Crystal & Symmetry & System & Functional & Remark & Result & experiment \\
\hline
monoclinic La$_2$ZnO$_4$ & #12 & - & hybrid DFT (HSE06) & - & calculated width of the largest electronic gap close to E$_F$ 4.637 eV; calculated energy gap between occupied and unoccupied states 4.637 eV & - \\
rhombohedral InAl$_6$Sb$_7$ & #160 & neutral Vac$_{\mathrm{Al}}$ defect (site 6 of 6), supercell of 42 atoms & BEEF-vdW & doubtful: the moment doesn't fit the electron count, so bands are partly filled on this k-mesh & calculated width of the largest electronic gap close to E$_F$ 0.492 eV; calculated energy gap between occupied and unoccupied states 0.000 eV & - \\
tetragonal K$_5$AuO$_2$Te & #123 & Pt$_{\mathrm{Au}}$ defect, 1 in every 4 substituted & hybrid DFT (HSE06) & doubtful & calculated width of the largest electronic gap close to E$_F$ 1.808 eV & - \\
tetragonal Y$_2$MnSe$_4$ & #141 & Ga$_{\mathrm{Mn}}$ defect, 1 in every 4 substituted & mBEEF & doubtful: the moment doesn't fit the electron count, so bands are partly filled on this k-mesh & calculated width of the largest electronic gap close to E$_F$ 0.573 eV; calculated energy gap between occupied and unoccupied states 0.000 eV & - \\
monoclinic monocalcium aluminate & #11 & H$_{\mathrm{O}}$ defect (site 3 of 4), 6.25% H doping & GW (G0W0@HSE06) & - & calculated width of the largest electronic gap close to E$_F$ 5.300 eV & - \\
delafossite LaCuO2 & R-3m & - & hybrid DFT (HSE06) & - & calculated width of the largest electronic gap close to E$_F$ 3.868 eV; calculated energy gap between occupied and unoccupied states 3.868 eV & - \\
orthorhombic zinc metasilicate & #72 & - & evGW0@r²SCAN & - & calculated width of the largest electronic gap close to E$_F$ 6.726 eV; calculated energy gap between occupied and unoccupied states 6.726 eV & - \\
monoclinic zirconium dioxide & #14 & Ni$_{\mathrm{Zr}}$ defect, 1 in every 8 substituted & hybrid DFT (HSE06) & - & calculated width of the largest electronic gap close to E$_F$ 2.575 eV; calculated energy gap between occupied and unoccupied states 2.473 eV & undoped ZrO2 (monoclinic, P21/c): band gap = 5.83 eV (direct) \\
orthorhombic Ag$_2$SiS$_3$ & #36 & Ga$_{\mathrm{Si}}$ defect, 1 in every 6 substituted & hybrid DFT (HSE06) & - & calculated width of the largest electronic gap close to E$_F$ 2.248 eV; calculated energy gap between occupied and unoccupied states 0.000 eV & - \\
WMoS$_2$Te$_2$ & - & As$_{\mathrm{S}}$ defect (next to 1 Mo and 2 W) in a sheet, 1 in every 12 substituted & DFT (PBEsol) & - & calculated width of the largest electronic gap close to E$_F$ 0.946 eV; calculated energy gap between occupied and unoccupied states 0.034 eV & - \\
cubic Y$_3$Cu$_3$Sb$_4$ & #220 & - & MVS & - & calculated width of the largest electronic gap close to E$_F$ 0.683 eV; calculated energy gap between occupied and unoccupied states 0.683 eV & - \\
Pb5SnS3Se3 & Pm & neutral Sn-on-Se antisite (site 3 of 3), 24-atom cell & hybrid DFT (HSE06) & - & calculated width of the largest electronic gap close to E$_F$ 0.476 eV; calculated energy gap between occupied and unoccupied states 0.476 eV & - \\
sodalite-type tetracalcium trialuminate & - & S$_{\mathrm{O}}$ defect (3-fold site), 7.69% S doping & DFT (PBEsol) & - & calculated width of the largest electronic gap close to E$_F$ 3.232 eV; calculated energy gap between occupied and unoccupied states 3.232 eV & - \\
monoclinic Ba$_2$LaNbO$_6$ & #12 & Ga$_{\mathrm{Nb}}$ defect, 1 in every 4 substituted & SOGGA & - & calculated width of the largest electronic gap close to E$_F$ 2.775 eV; calculated energy gap between occupied and unoccupied states 0.000 eV & - \\
rhombohedral Mg$_2$YBiO$_6$ & #146 & Sb$_{\mathrm{Bi}}$ defect, 1 in every 4 substituted & hybrid DFT (HSE06) & - & calculated width of the largest electronic gap close to E$_F$ 3.547 eV; calculated energy gap between occupied and unoccupied states 3.547 eV & - \\
triclinic ordered AlAs$_{0.625}$Sb$_{0.375}$ & #1 & Sn$_{\mathrm{Sb}}$ defect (site 3 of 3), 1 in every 6 substituted & DFT (PBEsol) & doubtful & calculated width of the largest electronic gap close to E$_F$ 0.317 eV & - \\